Computed values

When a free-standing (001) film of 10 cation layers cut from rutile (P42/mnm) TiO2 (2×2 cell, with 8 HF taken up on each face per 84 Å² cell) is calculated with LDA on r²SCAN+rVV10 geometries (remark: not checked against measurements; these methods wrongly put other TiO2 phases below rutile), the energy relative to the bulk rutile (P42/mnm) phase and free HF at 0 K is -343.5 meV per cation.